[r2SCAN+rVV10] 4-layer stack of BN in Ab Ca Bc Cb stacking, site letters run upward through the stack, cations lowercase and anions uppercase (remark: not checked against measurements): mean electrostatic potential at layer 2's atoms minus layer 1's (from the bottom) = -94.1 mV, electron transfer upward from layer 1 to layer 2 = 2.94 ×10¹² cm⁻², mean electrostatic potential at layer 3's atoms minus layer 2's (from the bottom) = -120.6 mV, electron transfer upward from layer 2 to layer 3 = 3.20 ×10¹² cm⁻², mean electrostatic potential at layer 4's atoms minus layer 3's (from the bottom) = -26.5 mV, electron transfer upward from layer 3 to layer 4 = 0.15 ×10¹² cm⁻²
[r2SCAN+rVV10] 5-layer WS2 with AbA BcB AbA BcB AbA stacking, site letters run upward through the stack, cations lowercase and anions uppercase (remark: not checked against measurements): mean electrostatic potential at layer 2's atoms minus layer 1's (from the bottom) = -46.0 mV, electron transfer upward from layer 1 to layer 2 = 1.65 ×10¹² cm⁻², mean electrostatic potential at layer 3's atoms minus layer 2's (from the bottom) = 54.5 mV, electron transfer upward from layer 2 to layer 3 = -1.73 ×10¹² cm⁻², mean electrostatic potential at layer 4's atoms minus layer 3's (from the bottom) = -54.5 mV, electron transfer upward from layer 3 to layer 4 = 1.73 ×10¹² cm⁻²